First-principles data

rev-vdW-DF2//r²SCAN+rVV10 gives SiMe3(NHSiMe3) adsorbed on Si0.5Ge0.5(100), with OH on each dimer's Si and H on its Ge, on alternate sides of the row (coverage 0.82 per nm², intact) (remark: not checked against measurements; one random arrangement of the alloy) an adsorption energy E_ads (negative = exothermic) of -0.79 eV.